Simulation summary

Within r2SCAN meta-GGA, Pb substituting for Sn in Ag2MnSnS4 in I-4 (1 in 4) is found to have an a-axis length of 5.829 angstrom, a lattice parameter c of 11.19 angstrom, an average nearest-neighbor distance at the 4-coordinate dopant site of 2.542 angstrom and a relative variation of the volume per atom of 0.716 %. Within r2SCAN+D3(BJ), PtSSe in R-3m is found to have an enthalpy of formation of -0.47 eV per atom.